Q: What does r2SCAN+rVV10 give for Ag₂InSnTe₄ [I-42m, #121]?
A: The band centre from the Fermi level (filled shells, Sn 5s) is -7.30 eV, the electrons per atom (filled shells, Sn 5p) is 2.0, the electrons per atom (filled shells, Te 5s) is 1.8, the band centre from the Fermi level (filled shells, Te 5s) is -11.83 eV, the electrons per atom (filled shells, Te 5p) is 4.5 and the band centre from the Fermi level (filled shells, Te 5p) is -3.19 eV.

Task: estimate the r2SCAN+rVV10 result for K₄La₆OsI₁₄ [P4/mnc, #128].
Answer: band centre from the Fermi level (filled shells, Os 5d) -2.41 eV, electrons per atom (filled shells, I 5p) 5.4 and band centre from the Fermi level (filled shells, I 5p) -4.21 eV

Q: What does r2SCAN+rVV10 give for half-Heusler YbPdBi?
A: The band centre from the Fermi level (filled shells, Bi 6s) is -10.85 eV, the electrons per atom (filled shells, Bi 6p) is 3.5 and the band centre from the Fermi level (filled shells, Bi 6p) is -2.39 eV.

Task: estimate the DFT (r2SCAN) result for Sr₂Pd₃SnAs₄ [P-4m2, #115].
Answer: band centre from the Fermi level (filled shells, As 4s) -11.32 eV, electrons per atom (filled shells, As 4p) 3.8 and band centre from the Fermi level (filled shells, As 4p) -3.62 eV